Computed values

Compound  Case  Functional  Remark  ⁹¹Zr hyperfine interaction tensor eigenvalue closest to zero [MHz]  ⁹¹Zr hyperfine interaction tensor eigenvalue of second-largest magnitude [MHz]  Largest-magnitude principal value of the ⁹¹Zr hyperfine tensor [MHz]
baddeleyite (zirconium(IV) oxide)  point defect W_Zr, charge 0, spin 1, about C1 symmetry, nucleus: Zr with 7 O at 2.05 to 2.28 Å, 3.44 Å from the atom with the most spin  hybrid DFT (HSE06)  hardly checked against measurements for such a metal; the isotropic part is numerically unsure by about 3 MHz; the isotropic part lacks core polarization  -4.20  -4.82  -5.62